DFT results

With LDA, we obtain for the (100) surface of Ga₄Al₂AsSb₅ (C2, #5) (d_slab = 6.4 Å) a VBM depth below vacuum of 4.90 eV.
With MS1, we obtain for the (100) surface of SnGe₄Si (I-4m2, #119) (4.1 Å film with H-terminated surfaces) a VBM depth below vacuum of 4.87 eV.
Calculations on the (010) surface of Tl₃ClBr₂ (Immm, #71) (d_slab = 13.0 Å) with PBEsol yield a VBM depth below vacuum of 5.31 eV.
Calculations on a sheet of TaOI₂ with PBEsol yield a VBM depth below vacuum of 4.99 eV.
With HSE06, we obtain for the (001) surface of SrMgSn (Pnma, #62) (d_slab = 4.4 Å) a VBM depth below vacuum of 2.86 eV.
Calculations on the (11-20) surface of delafossite ScAgO₂ (R-3m, #166) (d_slab = 9.6 Å) with HSE06 yield a VBM depth below vacuum of 5.62 eV.
Calculations on the (010) surface of Rb₂HOBr (P2₁/m, #11) (d_slab = 11.0 Å) with LDA yield a VBM depth below vacuum of 4.73 eV.
Calculations on the (11-20) surface of Ag₂PbMnCl₆ (R-3, #148) (d_slab = 13.3 Å) with BEEF-vdW yield a VBM depth below vacuum of 6.44 eV.
With rVV10, we obtain for a sheet of CaI₂ (R-3m, #166) (1 monolayer) a VBM depth below vacuum of 6.71 eV.
With BEEF-vdW, we obtain for the (11-20) surface of RbCaCl₃ (R3c, #161) (d_slab = 11.3 Å) a VBM depth below vacuum of 7.31 eV.
With PBEsol, we obtain for the (010) surface of ordered Cd₀.₈Zn₀.₂S₀.₆Se₀.₄ (Cm, #8) (d_slab = 8.2 Å) a VBM depth below vacuum of 5.88 eV.
Calculations on the (110) surface of AlN (P4₂/mnm, #136) (d_slab = 9.4 Å) with AM05 yield a VBM depth below vacuum of 5.53 eV. Experimentally, AlN (P63mc) has an ionisation energy of 9.5 eV (air-exposed epitaxial film, unchanged after sputter and anneal, synchrotron ARUPS).
Calculations on the (010) surface of PdSnS (Pca2₁, #29) (d_slab = 12.2 Å) with r2SCAN (remark: doubtful: this method may have relaxed the cell to another structure than the given one) yield a VBM depth below vacuum of 4.77 eV.
Calculations on the (100) surface of KMnCl₃ (P4/mbm, #127) (d_slab = 3.4 Å) with HSE06+SOC (remark: not the ground state) yield a VBM depth below vacuum of 6.17 eV.
With TASK, we obtain for the (100) surface of GaAl4Sb5 (I-4m2) (6.5 Å film) a VBM depth below vacuum of 5.07 eV.
Calculations on the (110) surface of InGaNAs (Pmc2₁, #26) (d_slab = 13.2 Å) with LDA yield a VBM depth below vacuum of 5.24 eV.
Calculations on the (110) surface of CdSn₃Se₄ (P4/mmm, #123) (d_slab = 5.9 Å) with PBEsol yield a VBM depth below vacuum of 4.10 eV.
With HSE06+D3, we obtain for a sheet of Mo2S2SeTe (Cm) (1 layer) (remark: doubtful) a VBM depth below vacuum of 6.06 eV.
Calculations on a (001) film of CsHg₂GaSe₄ (slab thickness of about 9 Å, surface indexed in the ordered cell) with vdW-DF yield a VBM depth below vacuum of 5.23 eV.
Calculations on the (100) surface of CoPTe (Pca2₁, #29) (d_slab = 5.8 Å) with r2SCAN yield a VBM depth below vacuum of 4.81 eV.
With SG4, we obtain for the (100) surface of ordered Cd₀.₂Hg₀.₆Zn₀.₂Se (Imm2, #44) (d_slab = 8.5 Å) a VBM depth below vacuum of 5.27 eV.
Calculations on the (110) surface of Mg3BN3 (P4/mmm) (8.7 Å film) with BLYP yield a VBM depth below vacuum of 3.57 eV.
Calculations on the (101) surface of La₂Hf₂O₅Se₂ (I4/mmm, #139) (d_slab = 8.0 Å) with HSE06 yield a VBM depth below vacuum of 4.53 eV.
Calculations on the (11-20) surface of Rb₂LiAlF₆ (P-3m1, #164) (d_slab = 11.7 Å) with r2SCAN yield a VBM depth below vacuum of 7.64 eV.